Computed values

the reaction CO2* → CO* + O* on Ir(211) precovered with 7.3 CO per nm², 1.09 nm² cell by harmonic transition-state theory on r²SCAN+rVV10//rev-vdW-DF2 (remark: the same calculation in rev-vdW-DF2 missed its lab check on clean surfaces' barriers; the layer rearranges into a lower form than its reference; the layer has a lower arrangement that the search missed; the barrier may be too high, as the path starts above the reactants' lowest state; counts from the reactant's rearranged layer) => log10 of the rate constant of the forward reaction in s⁻¹ at 200 °C 3.0, log10 of the rate constant of the forward reaction in s⁻¹ at 300 °C 4.9, log10 of the rate constant of the forward reaction in s⁻¹ at 400 °C 6.2
MoOCl4* dissociation to MoCl4* + O* on CO/Mo(321) with 7.2 CO species/nm², 1.11 nm² cell by harmonic transition-state theory on rev-vdW-DF2 (remark: this method missed its lab check on clean surfaces' barriers; the layer rearranges into a higher form than its reference, and a lower one may exist; it may split as it lands; the saddle has no imaginary mode on a rigid slab; may be too fast, as any rise to the separated fragments isn't counted; further bonds break past the saddle) => log10 of the rate constant of the forward reaction in s⁻¹ at 200 °C 10.9, log10 of the rate constant of the forward reaction in s⁻¹ at 300 °C 11.2, log10 of the rate constant of the forward reaction in s⁻¹ at 400 °C 11.4
HCOOH* decomposition to COOH* + H* over Rh(211) in the presence of coadsorbed ethylcyclopentadienyl (EtCp) at 1.7 nm⁻², 1.78 nm² cell by harmonic transition-state theory on rev-vdW-DF2 (remark: this method missed its lab check on clean surfaces' barriers) => log10 of the rate constant of the forward reaction in s⁻¹ at 200 °C 11.4, log10 of the rate constant of the forward reaction in s⁻¹ at 300 °C 11.6, log10 of the rate constant of the forward reaction in s⁻¹ at 400 °C 11.7, lg(k_rev/s⁻¹) at 300 °C, site-normalised, unit coverages 5.5
surface step Ti(C6H6)2* → Ti(C6H6)* + C6H6* on Si-terminated C54-TiSi2(111) with a preadsorbed CH3 coverage of 7.7 nm⁻², 1.82 nm² cell by harmonic transition-state theory on rev-vdW-DF2 (remark: this method missed its lab check on clean surfaces' barriers; the surface itself rearranges; may be too fast, as any rise to the separated fragments isn't counted) => log10 of the rate constant of the forward reaction in s⁻¹ at 200 °C -8.5, log10 of the rate constant of the forward reaction in s⁻¹ at 300 °C -4.8, log10 of the rate constant of the forward reaction in s⁻¹ at 400 °C -2.2, log10 of the reactive sticking coefficient at 300 °C, neglecting site blocking by the layer -17.3